Q: What does r²SCAN+rVV10 give for a C atom (in C9H22N3, which has no bond to the surface; bonded to 3 N) of reacted N,N'-diisopropyl-N'',N''-dimethylguanidine (turned into C9H22N3 (with H from the slab, with no bond to the surface)) on α-cristobalite SiO2(101) with 4.9 single silanols per nm² (coverage 0.61 per nm²) (remark: other products may be lower)?
A: The minimum bond distance r_min(C–N) is 1.33 angstrom, the longest C–N bond is 1.35 angstrom and the perpendicular height above the outermost heavy atom of the adsorbate-free substrate is 2.0 angstrom.